orthorhombic S1 Sc3 Se2 in Immm, neutral S-site vacancy by r2SCAN meta-GGA => change in net spin moment caused by a single vacancy 0.00 μ_B